Calculated properties

1. sandwich of non-crystalline HfO2 between TiN(001) slabs (oxygen content raised by 5.2 atoms per nm²), O atom (bonded to 3 Hf at 2.03 to 2.23 Å; 2.6 Å from the defect's centre; 4.5 Å into the amorphous HfO2 from the electrode's outer plane) at an O vacancy (4.2 Å into the amorphous HfO2 from the electrode's outer plane) in a stack: PBEsol ΔSCF on r2SCAN geometries (remark: atoms' shifts narrowly missed their lab check; one small model of the interface; the stack has a lower, rebuilt form; includes a wider rearrangement of the stack; atoms move off their sites; the defect has rebonded away from its first site; the shift's zero is unsure by a few tenths of an eV) O 1s binding energy shift with respect to the average in defect-free amorphous HfO2 at 3–5.5 Å from the metal 0.42 eV, initial-state O 1s binding-energy shift with respect to the mean peak position 3–5.5 Å from the metal in amorphous HfO2 without the defect 0.54 eV, final-state contribution to the O 1s core-level shift relative to the average line 3 to 5.5 Å from the metal in defect-free amorphous HfO2 -0.12 eV
2. Si0.5Ge0.5(100)-(2×1) with the dangling bond of every dimer atom saturated by one H, O atom (in C4H12HfO4; bonded to C and Hf; O-C 1.40 Å, O-Hf 1.95 Å) of reacted Hf(OMe)4 (inserted into a surface Ge-Si bond), 0.82 nm⁻² coverage: PBEsol ΔSCF on r2SCAN+rVV10 geometries (remark: not checked against measurements; one random arrangement of the alloy; other products may be lower) O 1s core-level shift with respect to O bound to C and Hf in gaseous hafnium tetramethoxide -0.96 eV
3. Si(001)–SiO2 interface model 2, O atom (bonded to 2 Si at 1.62 Å with an angle of 171°; 2.2 Å from the defect's centre; 2.0 Å into the amorphous SiO2 from the interface) at an O vacancy (charge 0; 1.4 Å into the amorphous SiO2 from the interface) in a stack: PBEsol ΔSCF on HSE06 geometries (remark: atoms' shifts narrowly missed their lab check; one small model of the interface) ΔBE(O 1s) vs. the interior mean of defect-free amorphous SiO2 -0.43 eV, O 1s initial-state shift with respect to the average binding energy in the interior of the amorphous SiO2 without the defect 0.11 eV, core-hole relaxation contribution to the O 1s chemical shift vs. the defect-free a-SiO2 interior average -0.54 eV
4. InGaZnO4 [P2/m], lithium–tungsten complex (Li_Zn–W_In), Ga and Zn ordered in rows, charge +2, on the In site with 6 O at 2.15 to 2.21 Å, atom: O with 1 W at 1.84 Å, 1 Li at 2.22 Å and 2 In at 2.29 to 2.42 Å, 1.8 Å from the defect: HSE06 ΔSCF on r2SCAN geometries (remark: such values missed their lab check) O 1s core-level shift relative to the same site in the perfect crystal 1.36 eV, O 1s binding energy minus its site-averaged value in the defect-free lattice 1.12 eV